Simulation summary

I41/amd TiO2 (anatase) as a freestanding (101) slab 6 cation layers thick (2×1, no adsorbates, 2 Ga_Ti + 1 V_O / 39 Å², dopants in the outermost cation layer) was studied in one-shot HSE06 on r²SCAN+rVV10 orbitals and geometries (remark: not checked against measurements; one-shot gaps come out too wide in this compound; the k-mesh can miss a band edge), where its electron affinity χ on the dopant side equals 3.80 eV, its EA (far face) equals 4.26 eV and its theoretical bandgap (counting any surface states) equals 4.14 eV.